Computed values

Within hybrid DFT (HSE06), ordered HfSi0.5Ge0.5O4 (space group P2/c, monoclinic) ((2,2) superlattice) is found to have a ΔEf of -3.07 eV atom⁻¹.

Fe2CuCo2NiCdGa (space group Pmm2, orthorhombic) ((1,1) superlattice) was studied in SevenNet-l3i5 (machine-learned potential), where its ΔEf equals -0.01 eV atom⁻¹.

Within DFT (PBEsol), Co4LiGaGe2 (space group P4/mmm, tetragonal) ((1,1) superlattice) is found to have a ΔEf of -0.28 eV atom⁻¹.

Within PET-MAD-S 1.6 (machine-learned potential), GeScBiS2Te2 (space group Imm2) (1 + 1 superlattice) is found to have a ΔEf of -0.66 eV atom⁻¹.

BaSrAu2P2 (space group I-4m2) (1 + 1 superlattice) was studied in hybrid DFT (HSE06) (remark: doubtful: it includes the strain energy of another functional's geometry), where its ΔEf equals -0.87 eV atom⁻¹.

Y2SnGe (space group C2/m) (4 + 4 superlattice) was studied in DFT-LDA (remark: doubtful: it includes the strain energy of another functional's geometry), where its ΔEf equals -0.88 eV atom⁻¹.

Within RPA@r²SCAN, ScAgCuIn (space group F-43m) is found to have a ΔEf of -0.31 eV atom⁻¹.

Within DFT-LDA, YLuH2ClI3 (space group P3m1) (1 + 1 superlattice) is found to have a ΔEf of -1.63 eV atom⁻¹.

SrY2Se2S2 (space group P2/m) (1 + 1 superlattice) was studied in PET-MAD-S 1.6+D3(BJ) (machine-learned potential), where its ΔEf equals -2.39 eV atom⁻¹.

LiNbO3-type zinc metatitanate (space group R3c, rhombohedral) was studied in DFT (PBEsol), where its ΔEf equals -2.42 eV atom⁻¹. As measured, ZnTiO3 (R-3) has a formation enthalpy of -309.1 kcal/mol (298 K).

Within DFT (r2SCAN), Ca2ZrPbO6 (space group C2/m, monoclinic) is found to have a ΔEf of -2.77 eV atom⁻¹.

Within DFT (r2SCAN), Y4CdPdAg2 (space group P4/mmm, tetragonal) ((1,1) superlattice) is found to have a ΔEf of -0.49 eV atom⁻¹.

molybdenum diphosphide (space group Cmc21, orthorhombic) was studied in DFT-LDA (remark: doubtful: it includes the strain energy of another functional's geometry), where its ΔEf equals -0.64 eV atom⁻¹.

Sn6TeSe (space group Pmmm) (1 + 1 superlattice) was studied in hybrid DFT (HSE06) (remark: doubtful: it includes the strain energy of another functional's geometry), where its ΔEf equals -0.06 eV atom⁻¹.

Within MS-B86bl, Cd2HfAlPd4 (space group P4/nmm, tetragonal) ((2,2) superlattice) (remark: doubtful: it includes the strain energy of another functional's geometry) is found to have a ΔEf of -0.62 eV atom⁻¹.

CoRhPt4 (space group Cmmm, orthorhombic) ((1,1) superlattice) was studied in PET-OMat-S (machine-learned potential), where its ΔEf equals -0.06 eV atom⁻¹.

Within TM, Hf2Rh3 (space group I4/mmm, tetragonal) (remark: doubtful: it includes the strain energy of another functional's geometry) is found to have a ΔEf of -0.77 eV atom⁻¹.

Cr3Fe3N2 (space group P321, trigonal) ((1,1) superlattice) was studied in DFT (PBEsol), where its ΔEf equals -0.23 eV atom⁻¹.

Within RPA@r²SCAN, Ti2CdAu (space group P4mm) (1 + 1 superlattice) is found to have a ΔEf of -0.26 eV atom⁻¹.

Within DFT (PBEsol), AuAlZn (space group P4/nmm, tetragonal) ((1,1) superlattice) is found to have a ΔEf of -0.28 eV atom⁻¹.

Within DFT (PBEsol), AsPTe2S4 (space group P1) (1 + 1 superlattice) is found to have a ΔEf of -0.02 eV atom⁻¹.

Within DFT (PBEsol), USbTe (space group P4/nmm, tetragonal) is found to have a ΔEf of -0.46 eV atom⁻¹.

MgSnN2 (space group Cm) was studied in PBEsol+D3(BJ) (remark: doubtful: it includes the strain energy of another functional's geometry), where its ΔEf equals -0.48 eV atom⁻¹.

Within hybrid DFT (HSE06), Fe3Ge (space group Pm-3n) is found to have a ΔEf of -0.12 eV atom⁻¹.